SCAN run on ordered Ta₀.₈Nb₀.₂Mo [P4/mmm], +2.25% shear strain between [100] and [001] finished: average DOS within approximately ±0.2 eV of the Fermi level = 0.621 states/eV per atom
B1WC run on lithium orthoniobate [I4̄2m] finished: calculated energy gap = 6.83 eV
LDA run on MgIn₂HfN₄ [P2/m] finished: calculated energy gap = 1.57 eV
r2SCAN run on Ta6V2Au [Immm] finished: calculated energy gap = 0.00 eV